Compound & Case & Theory & Remark & log10(R_Mo(110)/R_SiO2) for uptake at 150 °C \\
\hline
bare Mo(110) versus amorphous SiO2 with 4.1 OH per nm² & initial uptake of tricarbonyl(trimethylenemethane)ruthenium after the inhibitor 3-hexyne (100 Pa; a full layer wherever it stays), precursor at 10 Pa & transition-state theory on r²SCAN+rVV10 (no better than guessing on published processes) & this method missed its lab check on sticking probabilities; first steps on ideal surfaces, not a film's selectivity; one patch of a glass that a learned potential made; the reference surface relaxed to a lower form; the slab has a lower form; this approach missed its lab check on selectivity; uptake on Mo(110) is rough & -14.1 \\